Computed values

Calculations on I$_4$PdPt (space group P-1) with optB86b-vdW yield a net magnetic moment of 0.00 μB per atom.

With r2SCAN+U, we obtain for CoCuF$_7$Rb (space group P2$_1$) a formation energy of -2.19 eV per atom.